DFT results

With PBEsol ΔSCF on HSE06 geometries, we obtain for an Al atom (bonded to 5 O at 1.75 to 2.18 Å; 0.1 Å into the amorphous InGaZnO4 from the interface) in a stack of amorphous Al2O3 on amorphous InGaZnO4 (remark: atoms' shifts narrowly missed their lab check; one small model of the interface; the frozen core made Al's shifts 12% off in test molecules; the band offset between the layers probably has the wrong sign) a core-level Al 2p binding-energy shift (relative to the mean line inside the amorphous Al2O3) of -0.94 eV, an initial-state part of the Al 2p shift (relative to the mean line inside the amorphous Al2O3) of -0.77 eV and a final-state (screening) part of the Al 2p shift (relative to the mean line inside the amorphous Al2O3) of -0.17 eV.
With HSE06 ΔSCF on r²SCAN geometries, we obtain for Tc on Al's site in wurtzite AlN [P63mc] (charge 0, atom: Al with 4 N at 1.89 to 1.95 Å, 4.6 Å from the defect) (remark: such values missed their lab check, which had only other elements) a core-level Al 2p binding-energy shift (relative to the perfect crystal) of 0.30 eV.
Calculations on an Al atom (bonded to 5 O at 1.86 to 1.95 Å; 2.2 Å into the amorphous Al2O3 from the interface) in a stack of Al2O3 on arsenic-terminated (001) GaAs with r²SCAN ΔSCF on HSE06 geometries (remark: atoms' shifts narrowly missed their lab check; one small model of the interface; the frozen core made Al's shifts 12% off in test molecules) yield a core-level Al 2p binding-energy shift (relative to the mean line inside the amorphous Al2O3) of -0.38 eV.
Calculations on the complex formed by Al replacing Ga and Mg replacing Zn in InGaZnO4 [P2/m] (Ga and Zn ordered in rows, charge 0, atom: Al with 5 O at 1.80 to 2.08 Å, part of the defect) with r²SCAN ΔSCF (remark: such values missed their lab check, which had only other elements) yield a core-level Al 2p binding-energy shift (relative to Al on Ga's site at charge 0) of -0.01 eV, an initial-state part of the Al 2p shift (relative to Al on Ga's site at charge 0) of -0.03 eV and a final-state (screening) part of the Al 2p shift (relative to Al on Ga's site at charge 0) of 0.02 eV.